{"compound": "Ba2TiSe4", "system": "(100) film, about 7 Å thick (on the ordered crystal's own axes), with S for the outermost Se", "method": "PBEsol", "remark": "doubtful: the smearing may have much effect on the result", "VBM depth below vacuum [eV]": 4.15}